Simulation summary

At the harmonic transition-state theory on rev-vdW-DF2 level, TiCl3(ads) → TiCl2(ads) + Cl(ads) on TiN(100) with mixed N/Ti termination (remark: this method missed its lab check on barriers) shows a log10(kf/s⁻¹) at 200 °C of 2.9, a log10(kf/s⁻¹) at 300 °C of 4.6, a log10(kf/s⁻¹) at 400 °C of 5.8 and a log10 of the reverse rate coefficient in s⁻¹ per surface site at 300 °C, for unit coverages of the reacting species of 9.1.

At the r2SCAN level, a Zn atom (neighbours O at 1.95, 1.97, 1.98, 2.16 and 2.34 Å; nearest metal Ga at 2.88 Å; 4.8 Å from the defect) at an O vacancy (charge +1; the missing O was bonded to 1 In, 1 Ga and 1 Zn; nearest metals Ga at 2.1 Å, In at 2.1 Å, Zn at 2.5 Å, Zn at 3.2 Å and Ga at 3.4 Å) in amorphous In-Ga-Zn oxide (In:Ga:Zn = 1:3:6) (remark: not checked against measurements; a learned potential made the glass; the isotropic part lacks core polarization; this form is never the stable one in HSE06) shows a ⁶⁷Zn Fermi contact coupling constant of 18.7 MHz, a principal value of A(⁶⁷Zn) with the smallest magnitude of 18.2 MHz, an intermediate-magnitude principal value of the ⁶⁷Zn hyperfine tensor of 18.4 MHz and a principal ⁶⁷Zn hyperfine coupling constant of largest magnitude of 19.4 MHz.

At the ωB97M-V//ωB97X-D3(BJ) level, the TeH + SH⁺ product channel in the gas-phase dissociation of TeH(SH)⁺ (remark: not checked against measurements) shows an E_diss at 0 K of 4.04 eV.

According to PBE0-D3(BJ)//ωB97X-D3(BJ), the gas-phase ion-pair formation e⁻ + Ta(NtBu)Br → Ta(NtBu)⁺ + Br⁻ + e⁻ (remark: not checked against measurements; a ground state's spin is unsure) has a thermochemical reaction threshold ΔE(0 K) of 7.47 eV.

According to r2SCAN+rVV10, wurtzite AlN alloyed with B at 4.17% of the cation sites ((0001) layer, -1% biaxial strain, one quasi-random Al46B2N48 structure, lowest polarization-inversion path found with no constraint on the path, 48 formula units) has a cell volume per cation at the saddle point of 20.37 Å^3, an axial ratio c/a of the saddle-point configuration of 1.656 and a calculated bandgap energy (at the transition state) of 4.63 eV.

According to HSE06 (relaxed in HSE06), the molecular O2 interstitial defect in amorphous InZnO (In/Zn = 1/2) (Fermi energy at the conduction band edge, relative to gaseous O2) (remark: a learned potential made the glass; not checked against measurements, and a related check on crystals missed; without dispersion) has a s.d. of the q = 0 defect formation energy (DFE) among sites next to voids of 0.30 eV, a s.d. of the q = -1 defect formation energy (DFE) among sites next to voids of 0.30 eV and a s.d. of the q = -2 defect formation energy (DFE) among sites next to voids of 0.28 eV.

According to r2SCAN+rVV10 on rescaled rev-vdW-DF2 geometries, the MnP-type RhSi(011) slab in which one Rh atom 0.5 Å below the Si-terminated surface is replaced by Mo (indices refer to a cell with b < a < c) (remark: the same calculation in rev-vdW-DF2 missed its lab check on pure metals) has an energy to replace one rhodium atom with molybdenum using the elemental solids as reservoirs of 2.31 eV and a ΔE_seg (this site minus the equivalent site at 3.3 Å depth) of 0.21 eV.

According to harmonic transition-state theory on optB88-vdW//rev-vdW-DF2, the surface reaction CH3N_ads → CH3_ads + N_ads on single-crystal Ru(10-11) (remark: the same calculation in rev-vdW-DF2 missed its lab check on barriers) has a log10(kf/s⁻¹) at 200 °C of -3.5, a log10(kf/s⁻¹) at 300 °C of -0.4, a log10(kf/s⁻¹) at 400 °C of 1.7 and a log10 of the reverse rate coefficient in s⁻¹ per surface site at 300 °C, for unit coverages of the reacting species of -2.6.